DFT results

| Crystal | Case | Theory | Bader charge of Ca (average) [e] | Bader charge of Hf (average) [e] | Bader charge of O (average) [e] |
|---|---|---|---|---|---|
| O-deficient, Ca-doped monoclinic HfO$_{2}$ (P21/c), 3.12% of cation sites holding Ca and 1.56% of O sites empty for charge neutrality | ε$_{xx}$ = ε$_{yy}$ = +1% referred to the polar phase's (111) plane, this phase's own lowest-energy orientation, one SQS realization, Hf$_{31}$CaO$_{63}$ | r2SCAN+rVV10 | 1.57 | 2.71 | -1.36 |